According to r2SCAN, cubic Mg3GeN in #221 has a density of 3.48 g/cm³, a decomposition energy ΔE_d (compound minus competing phases) of 100 meV atom⁻¹, a cohesion energy of 3.28 eV/atom and a total DOS at the Fermi energy of 0.59 per eV per atom.
According to r2SCAN, monoclinic Li2ThGe2 in #11 has a mean atomic volume of 19 Å³ per atom.
According to r2SCAN, L12 Ni3Ge in #221 has a ΔE_f of -0.2 eV/atom. Experiment gives it a formation enthalpy of -117 kJ/mol.
At the HSE06 level, monoclinic Mg2NiW2TeO12 in #13 shows a mean atomic volume of 11 Å³ per atom.
According to r2SCAN, the (001) surface plane of tetragonal Ba3Ho2O5Cl2 in #139 (remark: 4f levels left out) has a valence band maximum below the vacuum level of 5.8 eV.
At the r²SCAN+rVV10 level, Tl6W2TeO18 in P21 (remark: no self-trapped carrier was found) shows a self-trapping energy E_ST for electrons of 0.00 eV.
According to r2SCAN, tetragonal dibarium titanate (Ba2TiO4) in #139 has a net spin moment of 0.0 Bohr magnetons per atom.
According to r2SCAN, tetragonal SrPt2Si2 in #129 has a density of 9.68 g/cm³, a decomposition energy ΔE_d (compound minus competing phases) of 29 meV atom⁻¹, a cohesion energy of 5.47 eV/atom and a total DOS at the Fermi energy of 0.41 per eV per atom.
At the r2SCAN level, rhombohedral Fe6CoGe in #166 shows a mean atomic volume of 12 Å³ per atom.
According to r2SCAN, the (332) surface plane of C16 Zr2Ni in #140 (without spin polarization) has a γ_surf of 1.9 J/m^2.
At the r2SCAN level, the (0001) surface plane of trigonal Mg2Ti3N2 in #164 shows a r2SCAN molecular adsorption energy of H2O of -0.41 eV.
At the r2SCAN level, HfZr2GeO8 in I-42m shows a mean atomic volume of 11 Å³ per atom.
At the r²SCAN+rVV10 level, hexagonal PdRhTe3 in #186 shows a net spin moment of 0.0 Bohr magnetons per atom.
At the r2SCAN level, the (10-13) surface plane of hexagonal NaCaPt6Ag2B2 in #191 shows a γ_surf of 1.4 J/m^2.
According to r²SCAN+rVV10, monoclinic BaBi2Ru8O24 in #11 has a ΔE_f of -1.3 eV/atom.
At the revTPSS level, monoclinic SmAl4C3N in #12 shows a ΔE_f of -0.5 eV/atom.
At the r2SCAN level, the (01-11) surface plane of trigonal Pt3AgSn4 in #164 shows a γ_surf of 0.9 J/m^2.
According to r²SCAN+rVV10, trigonal BaSr2La2YTe6 in #164 has a density of 5.69 g/cm³, a decomposition energy ΔE_d (compound minus competing phases) of 30 meV atom⁻¹, a cohesion energy of 4.71 eV/atom and a total DOS at the Fermi energy of 0.35 per eV per atom.
According to r2SCAN, rhombohedral Ti6In2Al2N3 in #166 has a net spin moment of 0.0 Bohr magnetons per atom.
According to r²SCAN+rVV10, against HSE06's band edges, Zn-site Li in ordered inverse spinel dizinc stannate in #91 has an E_A − E_V of 0.88 eV and a deepest defect energy level (above the VBM or below the CBM, whichever is closer) of 0.88 eV.
According to r2SCAN, SrCa3Ti4O12 in Pm has a net spin moment of 0.0 Bohr magnetons per atom.
According to r2SCAN, the (201) surface plane of orthorhombic Ti4N3 in #65 has a γ_surf of 1.7 J/m^2.
According to r2SCAN, orthorhombic LiAl7O2N6 in #55 has a density of 3.14 g/cm³, a decomposition energy ΔE_d (compound minus competing phases) of 9 meV atom⁻¹ and a cohesion energy of 5.78 eV/atom.
According to r2SCAN, the (10-12) surface plane of alpha-manganese monoarsenide in #194 has an E_vac − E_F of 4.5 eV.